DFT results

DFT (r2SCAN) predicts that SnGeSi2O8 (C2) has an average distance between Ge and its 4 nearest neighbours of 1.738 Å and an average distance between Sn and its 4 nearest neighbours of 1.941 Å. DFT-PBE gives Si5C3Ge2 (Cm) an average distance between Ge and its 4 nearest neighbours of 2.347 Å. DFT (r2SCAN) predicts that Sn2SiGe7 (Cm) has an average distance between Ge and its 4 nearest neighbours of 2.507 Å and an average distance between Si and its 4 nearest neighbours of 2.481 Å. DFT (r2SCAN) predicts that ordered Ge0.75Si0.25O2 (C2) has an average distance between Ge and its 4 nearest neighbours of 1.745 Å. DFT-PBE predicts that GeCSi10 (Cm) has an average distance between Ge and its 4 nearest neighbours of 2.325 Å and an average distance between C and its 4 nearest neighbours of 2.008 Å. DFT-PBEsol gives ordered Si0.375Ge0.625 (P1) an average distance between Ge and its 4 nearest neighbours of 2.454 Å. DFT-PBE gives ordered Si0.625Ge0.375 (P1) an average distance between Ge and its 4 nearest neighbours of 2.455 Å. DFT-PBE gives Si2GeO6 (C2) an average distance between Ge and its 4 nearest neighbours of 1.753 Å and an average distance between Si and its 4 nearest neighbours of 1.633 Å. DFT-PBE predicts that ordered Sn0.5Ge0.5O2 (P2) has an average distance between Ge and its 4 nearest neighbours of 1.775 Å. DFT (r2SCAN) predicts that SnSi4GeN8 (Pm) has an average distance between Ge and its 4 nearest neighbours of 1.863 Å and an average distance between Si and its 4 nearest neighbours of 1.746 Å. DFT-PBEsol predicts that ordered Si0.5Ge0.5O2 (C2221) has an average distance between Ge and its 4 nearest neighbours of 1.760 Å. DFT-PBEsol gives ordered Si1.5Ge1.5N4 (C2) an average distance between Ge and its 4 nearest neighbours of 1.845 Å and an average distance between Si and its 4 nearest neighbours of 1.749 Å. DFT-PBE predicts that HfZrNbGeO8 (P222) has an average distance between Ge and its 4 nearest neighbours of 1.802 Å. DFT-PBEsol predicts that ordered Sn0.5Ge2.5N4 (Pm) has an average distance between Ge and its 4 nearest neighbours of 1.854 Å. DFT-PBE gives Zn2GeSiN4 (Pc) an average distance between Ge and its 4 nearest neighbours of 1.878 Å. DFT-PBEsol gives ScSiGeNbTe8 (Cm) an average distance between Ge and its 4 nearest neighbours of 2.689 Å and an average distance between Si and its 4 nearest neighbours of 2.663 Å.